First-principles data

## ordered Ge0.8Si0.2 (space group I4/mmm, no. 139)
GGA-PBEsol results
ρ_ab (phonon-limited, 300 K): 20.69 uOhm cm
phonon-limited electrical resistivity ρ_c at room temperature: 15.14 uOhm cm
e-ph coupling constant: 1.295
electron MFP at room temperature: 4.425 nm

## CoPtO2 (space group R-3m, no. 166), shear strain of +4.5% between the [1-100] and [11-20] directions
PET-OMAD-S (machine-learned potential) results
strain energy: 7.114 meV atom⁻¹
shear stress: 4.952 GPa

## Na2TlPO4 (space group I-42m)
MACE-MPA-0 (machine-learned potential) results
remark: doubtful: the cell is unstable against strain in DFT
bulk elastic modulus: 48 GPa

## AlGeSe (space group R-3m)
PET-OMat-S+D3(BJ) (machine-learned potential) results
modulus of rigidity (Hill average): 20.85 GPa
E_Hill: 52.16 GPa
elastic stiffness c11: 98.61 GPa
elastic stiffness c12: 29.09 GPa
elastic stiffness c13: 13.16 GPa
elastic stiffness c33: 40.66 GPa